Simulation summary

crystal & case & method & remark & ΔE$_{rxn}$ (species adsorbed separately) [eV] \\
\hline
splitting of surface-bound NH into hydrogen and nitrogen adatoms on the (0001) face of ruthenium already carrying 5.9 NH per square nanometer & 1.02 nm² surface supercell & optB88-vdW//rev-vdW-DF2 & not checked against measurements & -0.06 \\